## Ru2AuAl3 (space group Cmmm)
vdW-DF-C09 results
density of states N(E) averaged over approximately E_F ± 0.2 eV: 0.218 states/eV per atom

## HfMoS3Te (space group P3m1), +1.6% biaxial strain in the (0001) plane
DFT (LDA) results
density of states N(E) averaged over approximately E_F ± 0.2 eV: 0.347 states/eV per atom
strain-induced change in total energy: 6.551 meV/atom
average in-plane normal stress (+ tensile, − compressive): 3.319 GPa